Calculated properties

PBE predicts that hcp Ni [P6$_{3}$/mmc] (non-spin-polarized) (remark: doubtful: the average over energy may be far from the value at the Fermi level itself, and can even change the other way) has a D(E) averaged from about 0.4 eV below to about 0.4 eV above E$_{F}$ of 2.227 states/eV per atom. PBEsol gives Cs$_{2}$Rb$_{2}$NCl [Pm] (remark: doubtful) a D(E) averaged from about 0.4 eV below to about 0.4 eV above E$_{F}$ of 0.257 states/eV per atom. PBEsol gives Ta$_{4}$AlC$_{3}$ MAX phase (biaxially strained by -2.4% in the (0001) plane) a D(E) averaged from about 0.4 eV below to about 0.4 eV above E$_{F}$ of 0.300 states/eV per atom, an E$_{strained}$ − E$_{unstrained}$ of 24.16 meV per atom and an avg. in-plane stress (+ = tension) of -13.16 GPa. r2SCAN predicts that Sr2Cu3InO7 [Pmmm] (at 2 GPa) has a D(E) averaged from about 0.4 eV below to about 0.4 eV above E$_{F}$ of 0.205 states/eV per atom. PBE gives Co3Ir2Si10 [R-3m] (-1.6% biaxial strain in the (010) plane) a D(E) averaged from about 0.4 eV below to about 0.4 eV above E$_{F}$ of 0.331 states/eV per atom. LDA gives ScMn2 [P63/mmc] (on the lattice of TaMn2) a D(E) averaged from about 0.4 eV below to about 0.4 eV above E$_{F}$ of 1.087 states/eV per atom. PBE+D3(BJ) gives W2Ti2S3Se5 [Pm] a D(E) averaged from about 0.4 eV below to about 0.4 eV above E$_{F}$ of 0.562 states/eV per atom. r2SCAN gives Bi$_{3}$Ta$_{2}$N$_{3}$O$_{4}$ [I$\bar{4}$m2] a D(E) averaged from about 0.4 eV below to about 0.4 eV above E$_{F}$ of 0.172 states/eV per atom.